Calculated properties

Within BLYP, MgAg<sub>2</sub>TeSe<sub>4</sub> (Imma) is found to have a D(E) averaged from about 0.4 eV below to about 0.4 eV above E<sub>F</sub> of 0.333 states/eV per atom.
Ni substituting for Au in AuGa (Pnma) (1 in 16) was studied in DFT-r2SCAN, where its D(E) averaged from about 0.4 eV below to about 0.4 eV above E<sub>F</sub> equals 0.252 states/eV per atom.
Mo5RuPtAl (Pmm2) was studied in DFT-PBEsol, where its D(E) averaged from about 0.4 eV below to about 0.4 eV above E<sub>F</sub> equals 0.617 states/eV per atom.
Within SOGGA, Bi<sub>Ge</sub> (site 3 of 3) in Sr<sub>2</sub>PtCu<sub>3</sub>Ge<sub>4</sub> (C222) (1 in 12) is found to have a D(E) averaged from about 0.4 eV below to about 0.4 eV above E<sub>F</sub> of 0.430 states/eV per atom.
Zr4FeNi (I422) was studied in HISS, where its D(E) averaged from about 0.4 eV below to about 0.4 eV above E<sub>F</sub> equals 0.622 states/eV per atom.
V<sub>Al</sub>[0] (3-fold site) in Ba<sub>4</sub>SrGaAl<sub>5</sub> (P-6m2) (33-atom cell) was studied in BEEF-vdW, where its D(E) averaged from about 0.4 eV below to about 0.4 eV above E<sub>F</sub> equals 0.687 states/eV per atom.
SrAg5Al7 (Imm2) was studied in mBEEF, where its D(E) averaged from about 0.4 eV below to about 0.4 eV above E<sub>F</sub> equals 0.240 states/eV per atom.
TaW<sub>3</sub>S<sub>5</sub>Se<sub>3</sub> (P3m1) was studied in optB88-vdW, where its D(E) averaged from about 0.4 eV below to about 0.4 eV above E<sub>F</sub> equals 0.197 states/eV per atom.